First-principles data

According to r2SCAN+rVV10, the (110) face of Th₃TlC [Pm3̄m] has a vacuum work function of 2.77 eV.